DFT results

monoclinic Ba$_{6}$RhSe$_{2}$I$_{3}$ (space group C2/m)
functional: r²SCAN+rVV10
formation energy from the elements: -1.67 eV/atom

Mg3Ir3Cu2B (space group P-62m)
functional: r2SCAN meta-GGA
plasma energy: 4.11 eV
Fermi velocity v$_{F}$ (rms): 4.77 ×10⁵ m/s
ρ·λ: 15.4 ×10⁻¹⁶ Ω m²
minimum plasma energy ħω_p: 3.58 eV
largest principal plasma frequency: 4.99 eV
ρ × λ (best axis): 9.45 ×10⁻¹⁶ Ω m²

Y4FeGa (space group P-1)
functional: r2SCAN meta-GGA
4p-projected electron count per Ga site in the occupied bands: 2.6
mean energy of the filled gallium 4p states measured from the Fermi level: -1.56 eV

orthorhombic Ir$_{2}$CuZn$_{8}$ (space group Immm)
functional: r2SCAN meta-GGA
formation energy from the elements: -0.16 eV/atom

triclinic C$_{22}$H$_{28}$Cd$_{2}$Cl$_{2}$N$_{4}$O$_{6}$ (space group P-1)
functional: r²SCAN+rVV10
computed direct-gap volume deformation potential a$_{V}$: 1.27 eV
modulus of hydrostatic compression: 11.9 GPa

Li3Hg2PtO6 (space group C2/m)
functional: r2SCAN meta-GGA
distance between the nearest platinum and oxygen atoms: 1.98 Å
distance between the nearest lithium and oxygen atoms: 1.99 Å
distance between the nearest mercury and oxygen atoms: 2.37 Å

tetragonal CaLa$_{4}$Y$_{15}$ (space group P4/mmm)
functional: r2SCAN meta-GGA
Bader partial charge averaged over Ca sites: 1.12 e
Bader partial charge averaged over La sites: -0.12 e
Bader partial charge averaged over Y sites: 0.01 e

tetragonal Ba$_{4}$SrIn (space group P4/mmm)
functional: r2SCAN meta-GGA
computed band-gap energy: 0.00 eV